We ran TASK on CsRbAgAs (space group P21/m) (on the lattice of CsRbAgSb) (remark: doubtful) and found that its hole mass (harmonic mean over directions) is 2.664 m_e.
We ran r2SCAN meta-GGA on trigonal Zr$_{2}$HfS$_{6}$ (space group P$\bar{3}$m1) (remark: doubtful: the gap is so narrow that the bands may be inverted) and found that its hole mass (harmonic mean over directions) is 0.246 m_e.
When wurtzite gallium arsenide (space group P6$_{3}$mc) (-3% biaxial strain parallel to (11$\bar{2}$0)) is calculated with DFT-LDA, the hole mass (harmonic mean over directions) is 0.119 m_e, the energy relative to the unstrained cell is 20.16 meV/atom and the mean in-plane stress, positive in tension is -4.836 GPa. Experiment gives unstrained GaAs (F-43m) a hole mass of 0.5 m_e (298 K).
When BrI (space group Cmcm) (-2% biaxial strain in the (001) plane) is calculated with DFT-LDA (remark: doubtful), the hole mass (harmonic mean over directions) is 1.628 m_e.